Simulation summary

Q: What does r²SCAN+rVV10 give for the reaction Al-O + H2O → Al-OH + H-O of one molecule with one Al-O bond in Al3O3N with an amorphous structure (at one 1.77 Å bond picked for a low product, with the attacked Al bonded to 3 O and 1 N, and the leaving O to 3 Al at angles of 92° and 134° to the bond) (remark: a learned potential made the glass; other bonds change too; the molecule splits at another bond first)?
A: The zero-point vibrational energy correction to the reaction energy (isolated molecule and bare glass as reactants) is 0.15 eV.

Task: estimate the B3LYP-D4/C-PCM result for the fourth transition state in the aqueous cleavage of the Si-Ge bond of SiHF2-GeH3 (a cluster model of SiGe) by HF2⁻ (3 further explicit waters, etchant at 1 mol/L, associative path; at this point: H transfer).
Answer: Si-Ge bond distance (bond to the leaving group) 4.453 angstrom and modulus of the imaginary frequency ωi 337 cm⁻¹

Task: estimate the ωB97M-V//r²SCAN+rVV10 result for the reaction tBuCOOH → O2CtBu* + H* (by O-H scission; tBuCOOH = pivalic acid) on amorphous HfO2 with 6.7 OH per nm² (1.19 nm² cell) (remark: r2SCAN+rVV10 missed its lab check on barriers; a lower path may exist; an unconfirmed saddle; one patch of a glass that a learned potential made; other bonds change too).
Answer: activation barrier from the adsorbed state 0.22 eV and saddle-point energy relative to the isolated reactants -1.36 eV

Task: estimate the PBE0-D3(BJ)//ωB97X-D3(BJ) result for the gas-phase dissociative electron attachment e⁻ + V(NMe2)4 → V(NMe2)3 + NMe2⁻ (remark: not checked against measurements).
Answer: thermochemical threshold at 0 K 2.49 eV

Task: estimate the RPBE result for B migration by the interstitial mechanism in Cu (space group Fm-3m) (path: the lowest for long-range travel).
Answer: diffusion energy barrier 0.88 eV

Task: estimate the PBEsol result for Ni3Si as a non-crystalline solid (amorphized by a melt-quench cycle) (remark: one sample is partly crystalline; a learned potential made the glass).
Answer: DOS at the Fermi level 0.72 states/(eV atom) and energy above the Pm-3m crystal 0.143 eV/atom

Q: What does a mean-field microkinetic model on rev-vdW-DF2 (worse than guessing on published processes) give for Ru thermal ALD on Ru(10-15) with Ru(TMM)(CO)3 as precursor and O2 then H2 as co-reactants (doses: 10 Pa for 2 s then 100 Pa for 10 s then 100 Pa for 10 s, with 5 s purges, tmm: trimethylenemethane) (remark: this model missed its lab check; every site acts as a step edge in the model; the precursor already loosens a ligand as it lands; the model has no sink for the precursor's carbon, so any that stays limits growth; no sign that the precursor is stable; the precursor may go on decomposing, so the real window may end far lower; the film may be impure)?
A: The upper bound of the ALD temperature window, 50–400 °C scan is 400 °C.

Q: What does ωB97M-V//ωB97X-D3(BJ) give for TaClBr2⁺ → TaClBr⁺ + Br (gas phase) (remark: not checked against measurements)?
A: The ΔE_diss(0 K) is 4.29 eV.

Task: estimate the HSE06-D3//r²SCAN+rVV10 result for SiH2Cl2 on Si0.5Ge0.5(100) with mixed Si–Ge dimers, OH on the Si end and H on the Ge end, on alternate sides of the row (molecularly adsorbed at 0.82 per nm²) (remark: not checked against measurements; one random arrangement of the alloy).
Answer: Ead (negative values indicate attraction to the surface) -0.62 eV

Task: estimate the scalar-relativistic MP2 result for the He–V pair (neutral atoms, isolated) (lowest electronic state found, relative to the separated-atom limit) (remark: not checked against measurements).
Answer: interaction energy ΔE_int at 1.3 Å 3.105 eV, interaction energy ΔE_int at 1.4 Å 1.913 eV, interaction energy ΔE_int at 1.5 Å 1.193 eV, interaction energy ΔE_int at 1.6 Å 0.767 eV, interaction energy ΔE_int at 1.8 Å 0.374 eV and interaction energy ΔE_int at 2 Å 0.237 eV

Q: What does r2SCAN give for N on O's site next to a vacancy of O in MgO (space group Fm-3m) (charge +1)?
A: The avg. Bader charge (2 Mg sites, 1.6 Å from defect center) is 1.63 e, the avg. Bader charge (2 Mg sites, 2.6 Å from defect center) is 1.66 e, the avg. Bader charge (2 Mg sites, 2.7 Å from defect center) is 1.65 e, the avg. Bader charge (2 Mg sites, 3.3 Å from defect center) is 1.66 e, the avg. Bader charge (2 Mg sites, 3.5 Å from defect center) is 1.65 e and the avg. Bader charge (4 O sites, 3.8 Å from defect center) is -1.67 e.

Q: What does transition-state theory on optB88-vdW//r²SCAN+rVV10 give for tricarbonyl(trimethylenemethane)ruthenium adsorbed on a full inhibitor layer of benzoic acid (bound by PhCOOH + NH2* → C7H5O2* + NH3; 4.3 per nm²) on NH2/NH-terminated amorphous Si3N4 (4.3 NH2/nm², 4.3 NH/nm²) (at a gas pressure of 10 Pa, in a 1.16 nm² simulation cell) (remark: not checked against measurements; one patch of a glass that a learned potential made; the slab has a lower form; with estimated vibrations)?
A: The log10 θ_mol,eq (fractional, non-reactive) at 250 °C is -8.0.

Q: What does HSE06 give for an O atom (bonded to 1 H at 0.96 Å and 1 Si at 1.61 Å with an angle of 123°; 5.7 Å into the amorphous SiO2 from the interface) in a stack of film of SiO2 on (110) Si0.75Ge0.25 fully strained to Si (remark: one small model of the interface)?
A: The O IAO charge (ground state) is -0.85 e.

Q: What does optB88-vdW//rev-vdW-DF2 give for HMe-amd adsorbed on Al/Sc-terminated Al3Sc(111) (HMe-amd: N,N'-dimethylacetamidine) (remark: the same calculation in rev-vdW-DF2 missed its lab check on binding energies)?
A: The ΔG_ads (harmonic approximation, 200 °C, 10 Pa) is -0.28 eV, the ΔG_ads (harmonic approximation, 300 °C, 10 Pa) is 0.03 eV and the ΔG_ads (harmonic approximation, 400 °C, 10 Pa) is 0.34 eV.

Task: estimate the LAK + Boltzmann transport result for face-centred cubic aluminum (111) surface carrying one titanium adatom per surface cell (111 Å² surface supercell) (remark: the same calculation in r2SCAN missed its lab check).
Answer: non-specularity 1 − p of electron scattering (0 if specular) 0.716, thickness-normalised excess resistivity Δρ·d for one surface of a thick film 6.92 μΩ cm nm, σ_diff per defect 26.3 Å² and Δ(ρt) relative to the clean surface, per defect per nm² 2.54 μΩ cm nm

Task: estimate the LC-ωPBE-D3(BJ)/SMD//B3LYP-D4 result for Ge–Si bond cleavage in GeH(GeH3)2-SiH3 (a cluster model of SiGe) by F⁻ in aqueous solution (direct mechanism with no adduct intermediate, 3 additional explicit waters, etchant concentration 1 mol/L) (remark: this method missed its lab check; no saddle was found, so a constrained structure stands in for it).
Answer: ΔG(TS1) vs. separated reactants (Ge-F forms, Ge-Si breaks, 25 °C) 191.4 kJ mol⁻¹ and free energy of the second transition state (formation of the Ge–O bond) relative to the isolated reactants at 25 °C 192.6 kJ mol⁻¹

Q: What does r²SCAN with HSE06 band edges + a polaron self-interaction correction give for As_Ta in ferroelectric LiO3Ta (under the most favourable growth conditions for the dopant, Δμ_As = -0.26 eV and Δμ_Ta = -6.03 eV relative to the elemental phases) (remark: not checked against measurements)?
A: The defect formation energy ΔHD,q (q = +1, EF = EV) is 0.08 eV.

Task: estimate the B2GP-PLYP-D3(BJ)//ωB97X-D3(BJ) result for the SiFI2⁺ + Br + 2e⁻ channel in electron ionization of gaseous SiFBrI2 (remark: not checked against measurements).
Answer: thermochemical threshold at 0 K 11.25 eV

Task: estimate the LAK on r²SCAN geometries result for an O atom (bonded to 4 In; 3.37 Å from the defect) at interstitial H (charge +1; as a hydroxyl; nearest metals In at 2.6 Å, In at 2.8 Å, In at 2.9 Å, In at 3.2 Å and In at 3.3 Å) in glassy In2O3 (remark: such values missed their lab check; a learned potential made the glass).
Answer: ¹⁷O quadrupole coupling constant (C_Q) 0.92 MHz

Q: What does r2SCAN give for the Σ61 (954)[-111] symmetric tilt grain boundary in bcc Ta (remark: may depend on the cell's size)?
A: The shortest Ta-Ta contact is 2.65 angstrom.

Q: What does B2GP-PLYP-D3(BJ)//ωB97X-D3(BJ) give for the gas-phase dissociative ionization e⁻ + MgCp(SH) → Mg(SH) + Cp⁺ + 2 e⁻ (remark: not checked against measurements)?
A: The thermochemical threshold at 0 K is 11.76 eV.

Q: What does B2GP-PLYP-D3(BJ)//ωB97X-D3(BJ) give for the EI fragmentation Co(CO)(NO)(OH2) + e⁻ → [H2O]⁺ + Co(CO)(NO) + 2e⁻ (gas phase) (remark: not checked against measurements)?
A: The thermochemical threshold at 0 K is 12.94 eV.

Task: estimate the r2SCAN result for an O atom (bonded to 2 In and 1 Ga; 3.57 Å from the defect) at an O vacancy holding two H (charge 0; as two H on metals; the missing O was bonded to 1 In, 1 Ga and 1 Zn; nearest metals Ga at 2.0 Å, Zn at 2.2 Å, In at 2.2 Å, Ga at 3.0 Å and Zn at 3.7 Å) in InGaZnO4 in a low-density amorphous state at 4.75 g/cm³ (remark: such values missed their lab check; a learned potential made the glass).
Answer: ¹⁷O quadrupole coupling constant (C_Q) 5.54 MHz and η (EFG) 0.07

Task: estimate the transition-state theory on r²SCAN+rVV10 result for the reaction Si-H* + Si2H6 → Si-SiH3* + SiH4 on H–Si(110) (every top-layer Si singly H-terminated) (at a gas pressure of 10 Pa, in a 1.25 nm² simulation cell) (remark: not checked against measurements).
Answer: −kB d ln k_des/d(1/T) of the gaseous product at 250 °C 0.03 eV, log10(A_des / s⁻¹) for the gaseous product at 250 °C 13.2 and common logarithm of k_des in s⁻¹ for the volatile product at 250 °C 12.9

Task: estimate the HSE06 result for interstitial Ni in 4H-SiC (space group P63mc) (4H polytype, charge +1, spin 1/2, about Cs symmetry, nucleus: C with 4 Si at 1.88 to 1.89 Å, 4.74 Å from the atom with the most spin, mean of 2 alike).
Answer: ¹³C hyperfine tensor eigenvalue with the smallest absolute value 0.98 MHz, ¹³C hyperfine principal value A2 (intermediate in magnitude) 1.02 MHz, ¹³C hyperfine principal value Azz (largest in magnitude) 6.63 MHz and core polarisation term of the ¹³C isotropic HFCC -1.99 MHz

Task: estimate the optB88-vdW//rev-vdW-DF2 result for SiHF2(a) → SiF2(a) + H(a) on the Si-terminated (111) face of CoSi2 (remark: the same calculation in rev-vdW-DF2 missed its lab check).
Answer: activation energy from the adsorbed reactant 0.38 eV

Q: What does r²SCAN with HSE06 band edges give for P_i in tetragonal perovskite BaO3Ti (remark: the perfect host is probably unstable at 0 K; a lower state may be missing; a charge may not be stable; the host's gap is unsure)?
A: The E(3+/-) - E_VBM is 3.27 eV and the E_CBM - E(3+/-) is 0.04 eV.

Task: estimate the transition-state theory on rev-vdW-DF2//r²SCAN+rVV10 result for the reaction HfCl4 → HfCl3* + Cl* at a full inhibitor layer of bis(dimethylamino)dimethylsilane (bound by SiMe2(NMe2)2 → SiC4H12N* + C2H6N*; 1.3 per nm²), less one molecule per cell, on bare TiSi2 (C54) (001) (at a gas pressure of 10 Pa, in a 1.57 nm² simulation cell) (remark: not checked against measurements; its electronic state is in doubt; no saddle was found; the products lie above the transition state; the slab has a lower form; with estimated vibrations).
Answer: base-10 logarithm of the per-site forward rate in s⁻¹ at 250 °C, assuming no reverse reaction 4.1

Q: What does r2SCAN give for Si substituting for Al at the coincidence interface of NiAl(110) with bcc Ta(110) (substituting on the most compressed Al site, one solute atom per 0.70 nm², matched at 2:3 surface cells, rotated by 0°, Ta strained by 0.1% and 0.1%) (remark: not checked against measurements; an idealized interface, with no sites tried inside the Ta)?
A: The solute segregation energy, referenced to a substitutional site in bulk NiAl (negative values favour segregation) is -0.04 eV.

Q: What does r2SCAN give for Zr_Ga in GaP?
A: The shortest Zr–P bond length, q = +1 is 2.51 angstrom, the zirconium displacement from the lattice site in the +1 charge state is 0.16 angstrom, the shortest Zr–P bond length, q = 0 is 2.51 angstrom, the zirconium displacement from the lattice site in the 0 charge state is 0.11 angstrom, the shortest Zr–P bond length, q = -1 is 2.49 angstrom and the zirconium displacement from the lattice site in the -1 charge state is 0.01 angstrom.

Q: What does PBEsol on HSE06 geometries give for B on Si's site next to Mg on Si's site in alpha-quartz SiO2 (space group P3221) (charge 0, spin 1/2, about C1 symmetry, nucleus: Si with 4 O at 1.59 to 1.72 Å, 2.43 Å from the atom with the most spin)?
A: The ∫(ρ↑ − ρ↓) dV over the atom's Voronoi cell is 0.004 electrons.

Task: estimate the RPBE result for Al_i in Al3Nb (space group No. 139) (D0_22 structure) (remark: not checked against measurements).
Answer: defect formation energy (effective), E_f^eff, for the on-stoichiometry crystal at 300 °C 3.64 eV